Computed values

We ran r²SCAN+rVV10 on the S$_\text{I}$ defect in a sheet of H1 I1 Sr1 (substitution level 1/8) and found that its substitution energy is 2.0 eV.
We ran r²SCAN+rVV10 on the Ta$_\text{Zr}$ defect in Ge1 O5 Sr1 Zr1 in C2/c, No. 15 (substitution level 1/4) and found that its substitution energy is 3.0 eV.
We ran DFT-HSE06 on Sb substituting for Ge in La3GeS2 in P-3m1 (1 in 4) and found that its substitution energy is -0.9 eV.
We ran DFT-r2SCAN on the Au$_\text{Ir}$ defect in Co1 Ir1 Si4 in P4/mmm, No. 123 (substitution level 1/4) and found that its substitution energy is 2.0 eV.
When the Pt$_\text{Cu}$ defect (9-fold site) in Cu4 Sc3 Sn2 in P31m, No. 157 (substitution level 1/12) is calculated with MACE-MPA-0 (machine-learned potential), the substitution energy is -1.4 eV.
We ran DFT-PBEsol on the Ce$_\text{Zr}$ defect in AlB2-type ZrB$_2$ (substitution level 1/8) and found that its substitution energy is 2.8 eV.
When Zn substituting for Al (4-fold site) in CaPtAl4 in P21/m (1 in 16) is calculated with WC (remark: doubtful: it includes the strain energy of another functional's geometry), the substitution energy is 0.5 eV.
We ran DFT-HSE06 on the Zn$_\text{Mg}$ defect in Ba1 Ca1 Mg1 in I4mm, No. 107 (substitution level 1/9) and found that its substitution energy is -0.2 eV.
When Ba substituting for Cs (3-fold site) in Cs4In2S5 in P-1 (1 in 16) is calculated with PBEsol+D3(BJ) (remark: doubtful: it includes the strain energy of another functional's geometry), the substitution energy is 0.1 eV.
We ran DFT-r2SCAN on the Sn$_\text{Mg}$ defect in Ga3 Mg3 Pd2 Rh1 in P$\bar{6}$2m, No. 189 (substitution level 1/9) and found that its substitution energy is 0.5 eV.
We ran WC on the Sc$_\text{Zr}$ defect in Pd1 Si1 Zr1 in Pnma, No. 62 (substitution level 1/8) (remark: doubtful: it includes the strain energy of another functional's geometry) and found that its substitution energy is 0.1 eV.
We ran DFT-PBEsol on the Cd$_\text{Ga}$ defect in ordered In$_{0.5}$Ga$_{0.5}$S in I4/mcm, No. 140 (substitution level 1/8) and found that its substitution energy is 1.0 eV.
When the Sn$_\text{Al}$ defect (5-fold site) in Al3 Ba1 Zn1 in I4mm, No. 107 (substitution level 1/15) is calculated with DFT-HSE06, the substitution energy is -0.4 eV.
When La substituting for Ca (14-fold site) in Ca3Pd2 in R-3 (1 in 18) is calculated with DFT-PBEsol, the substitution energy is -0.2 eV.
When Fe substituting for Ir in Mg3TaIr4 in P4/mmm (1 in 16) is calculated with DFT-r2SCAN (remark: doubtful: it includes the strain energy of another functional's geometry), the substitution energy is 1.9 eV.
We ran DFT-r2SCAN on the In$_\text{Au}$ defect in Au2 Mg1 Sn1 in P4/mmm, No. 123 (substitution level 1/16) and found that its substitution energy is 0.7 eV.
We ran SCAN+rVV10 on Si substituting for N (next to 4 In) in In4GaN5 in I-4 (1 in 15) (remark: doubtful: it includes the strain energy of another functional's geometry) and found that its substitution energy is 3.7 eV.
When the Ag$_\text{Ta}$ defect (3-fold site) in N1 Ta1 in P$\bar{6}$2m, No. 189 (substitution level 1/18) is calculated with DFT-HSE06, the substitution energy is 5.7 eV.
We ran DFT-r2SCAN on the Hg$_\text{Zn}$ defect in ordered Cd$_{0.75}$Zn$_{0.25}$Se$_{0.75}$Te$_{0.25}$ in Pm, No. 6 (substitution level 1/4) and found that its substitution energy is 1.0 eV.
When Ni substituting for Ru in Mg7Y3Ru in P63/mmc (1 in 4) is calculated with MACE-MPA-0 (machine-learned potential), the substitution energy is 0.1 eV.
When the Bi$_\text{Sb}$ defect in Cu3 Sb1 Te4 in Pmn2$_1$, No. 31 (substitution level 1/4) is calculated with DFT-r2SCAN, the substitution energy is -0.1 eV.
We ran DFT-PBEsol on the Y$_\text{Ba}$ defect in Ba2 La1 O6 Ru1 in R$\bar{3}$, No. 148 (substitution level 1/6) (remark: not the ground state) and found that its substitution energy is -1.2 eV.
We ran r²SCAN+D3(BJ) on Ti substituting for Si in Mg2SiO4 in Cmc21 (1 in 10) and found that its substitution energy is -1.1 eV.
When the Hg$_\text{Al}$ defect (site 6 of 6) in Al6 Co1 Cu3 in P3m1, No. 156 (substitution level 1/18) is calculated with AM05 (remark: doubtful: it includes the strain energy of another functional's geometry), the substitution energy is 0.8 eV.